First-principles data

r²SCAN+U gives CuNiP2O7 (C2) a vibrational Helmholtz free energy at 600 K of -9 meV atom⁻¹.
r²SCAN+rVV10 gives GaSe2 (P1) a vibrational Helmholtz free energy at 200 K of 0.0 meV atom⁻¹.